Simulation summary

According to rev-vdW-DF2, the band of the antisymmetric Si-H stretch of SiH3 bonded to Si (2 modes per cell) at the reacting site after the step SiH4(g) → SiH3* + H* (at an adatom and the nearest rest atom (bare Si and bare Si)) on clean Si(111)-2×2 with adatoms (cell area 1.5 nm²) (remark: the product may have lower forms) has a harmonic wavenumber (intensity-weighted mean) of 2132 cm-1.